Simulation summary

Al3Ru4W (I4/mmm), -2.25% uniaxial strain along [100], other dimensions held / rev-vdW-DF2 / DOS near E_F (about ±0.2 eV) 0.316 states/eV per atom
GaIrLa2Sb (P4/mmm) / DFT-HSE06 / DOS near E_F (about ±0.2 eV) 0.456 states/eV per atom
WSc (P4/nmm) / DFT (LDA) / DOS near E_F (about ±0.2 eV) 0.788 states/eV per atom / Fermi velocity averaged over the Fermi surface 3.375 10⁵ m/s
Ti3Ir2NiZnAl2 (Amm2) / DFT (LDA) / DOS near E_F (about ±0.2 eV) 0.595 states/eV per atom
AlRuMo2 (Immm) / DFT-r2SCAN / DOS near E_F (about ±0.2 eV) 0.445 states/eV per atom / Fermi velocity averaged over the Fermi surface 5.124 10⁵ m/s / ħω_p (directional average) 5.774 eV / direction-averaged ρλ 10.21 10⁻¹⁶ Ω m²
AuIn2SnBi (P3m1) / HISS / DOS near E_F (about ±0.2 eV) 0.400 states/eV per atom
GaIn3Y4Se2 (Pm), +1.6% uniaxial strain along [010] / DFT-HSE06 / DOS near E_F (about ±0.2 eV) 0.192 states/eV per atom / total energy per atom referenced to zero strain 1.934 meV/atom / tension-positive uniaxial stress 1.593 GPa
AgAu5 (P-62m), +0.75% shear strain between [0001] and [11-20] / DFT-PBEsol / DOS near E_F (about ±0.2 eV) 0.292 states/eV per atom / total energy per atom referenced to zero strain 0.077 meV/atom / τ 0.199 GPa